crystal, symmetry, theory, calculated least direct gap by G0W0 with spin-orbit coupling [eV], calculated excess of the least direct gap over the band gap by G0W0 with spin-orbit coupling [eV]
Ba(OH)I, Pnma, G0W0@r2SCAN (with r2SCAN's spin-orbit coupling added), 6.17, 0.00